First-principles data

Task: estimate the HSE06 result for Si-site Zn (ZnSi) in zinc-blende SiC (3C polytype, charge -1, spin 1/2, about C3v symmetry, nucleus: C with 3 Si at 1.86 Å and 1 Zn at 2.19 Å, with the most spin).
Answer: isotropic ¹³C hyperfine coupling constant 55.3 MHz, b(¹³C) (where A∥ = a + 2b) 47.9 MHz, integrated spin magnetization in the atom's Voronoi volume 0.510 electrons, PAW-sphere s spin population of the atom 0.017 electrons and atomic p spin population ρp (PAW sphere) 0.270 electrons

Task: estimate the HSE06 result for Si-site Tc (TcSi) in β-Si₃N₄ (P6₃/m) (charge 0, spin 1/2, about Cs symmetry, nucleus: N with 2 Si at 1.70 to 1.72 Å and 1 Tc at 1.87 Å, 1.87 Å from the atom with the most spin).
Answer: isotropic hyperfine parameter A_iso of ¹⁴N -2.80 MHz, ¹⁴N dipolar HFCC A_dip (A∥ = A_iso + 2A_dip) -0.47 MHz, ¹⁴N nuclear quadrupole coupling constant 0.80 MHz, quadrupole asymmetry parameter 0.64, integrated spin magnetization in the atom's Voronoi volume 0.001 electrons and PAW-sphere s spin population of the atom -0.001 electrons